Simulation summary

According to r2SCAN-D4//PBE0-D3(BJ), the gas-phase reaction Hf(NHiPr)(NMe2)3 → Hf(NH2)(NMe2)3 + propene (remark: not checked against measurements) has a reaction enthalpy change, ΔH_rxn (298 K) of 70.5 kJ mol⁻¹.

According to RPBE//PBE0-D3(BJ), the gas-phase reaction WO2I → WO2 + I (remark: not checked against measurements) has a molar enthalpy of reaction at 298 K of 302.1 kJ mol⁻¹.

At the PBE0-D3(BJ) level, the gas-phase reaction Ta(NEt2)5 + H2O → Ta(NEt2)4(OH) + HNEt2 (remark: not checked against measurements) shows a reaction enthalpy change, ΔH_rxn (298 K) of -56.5 kJ mol⁻¹ and a reaction entropy at a temperature of 298 K and a pressure of 1 bar of 58 J/(mol K).

According to ωB97M-V//ωB97X-D3(BJ), the gas-phase reaction WF6 + SiH3OH → W(OSiH3)F5 + HF (second reactant: a molecular model of a lone silanol, in its smallest model; surface modeled: silica) (remark: not checked against measurements) has an enthalpy change from reactants to products at 298 K of -13.0 kJ mol⁻¹, a free enthalpy of reaction ΔrG at 100 °C and 1 bar of -17.7 kJ mol⁻¹, a free enthalpy of reaction ΔrG at 200 °C and 1 bar of -18.0 kJ mol⁻¹, a free enthalpy of reaction ΔrG at 300 °C and 1 bar of -18.3 kJ mol⁻¹ and a free enthalpy of reaction ΔrG at 400 °C and 1 bar of -18.6 kJ mol⁻¹.